compound; symmetry; theory; unscreened intraband plasma energy [eV]; lowest principal unscreened plasma frequency [eV]; lowest plasmon excitation energy [eV]; plasmonic quality factor −ε1/ε2 at 633 nm; solar absorptivity of the opaque material [%]; light transmittance τv of a 10 nm layer [%]
BaAuGa2Ge; P4mm, no. 99; r²SCAN; 4.33; 2.97; 11.81; 0.43; 37; 31